Computed values

At the r2SCAN meta-GGA level, a pair of substitutional ruthenium (replacing copper) and interstitial oxygen atoms in Cu [Fm$\bar{3}$m, No. 225] (108-site cell, d$_{pair}$ = 4.08 Å, 1 host neighbor in common, CN(O–Cu) = 6) shows a change in relaxation volume upon pair formation of 0.0 Å3, a maximum host-atom displacement of 0.21 Å, a Bader charge on Ru of -0.25 e, a nearest Ru–Cu separation of 2.50 Å, a displacement of Ru from the ideal lattice site of 0.05 Å and a Bader charge on O of -1.14 e.